r2SCAN+rVV10 with HSE06 band edges run on YOBr on GaS finished: conduction band offset of YOBr with respect to GaS = 1.37 eV
r2SCAN+rVV10 with HSE06 band edges run on bilayer with arsenene on top of hafnium nitride chloride finished: conduction band offset of arsenene with respect to HfNCl = 0.571 eV
r2SCAN+rVV10 with HSE06 band edges run on MgBr2 on PdSe2 finished: conduction band offset of MgBr₂ with respect to PdSe₂ = 1.54 eV
r2SCAN+rVV10 with HSE06 band edges run on PbO on GaSe finished: conduction band offset of PbO with respect to GaSe = 1.52 eV
r2SCAN+rVV10 with HSE06 band edges run on bilayer with magnesium chloride on top of germanium diiodide finished: conduction band offset of MgCl₂ with respect to GeI₂ = 1.79 eV
r2SCAN+rVV10 with HSE06 band edges run on HfNI on MoSeTe finished: conduction band offset of HfNI with respect to MoSeTe = -0.498 eV
r2SCAN+rVV10 with HSE06 band edges run on bilayer with hafnium nitride chloride on top of cadmium iodide finished: conduction band offset of HfNCl with respect to CdI₂ = -0.570 eV
r2SCAN+rVV10 with HSE06 band edges run on bilayer with CH on top of mercuric iodide finished: conduction band offset of CH with respect to HgI₂ = 2.85 eV